Calculated properties

According to optB88-vdW//rev-vdW-DF2, the reaction Ir(C2H4)2(Cp)* + O* → Ir(cyclo[CCHCHCHCH])(C2H4)2* + OH* on Ir(111) precovered with 5.0 O per nm² (surface cell area 1.61 nm²) (remark: the same calculation in rev-vdW-DF2 missed its lab check on clean surfaces' barriers; a lower path, on which other bonds change too, may exist) has an E_act vs. separately adsorbed reactants of 0.62 eV. According to rev-vdW-DF2, the reaction CHCHCHCHCCHCH* + O* → CHCHCCHCHCHC* + OH* on the Rh(100) surface (remark: this method missed its lab check) has an E_act vs. separately adsorbed reactants of 0.85 eV.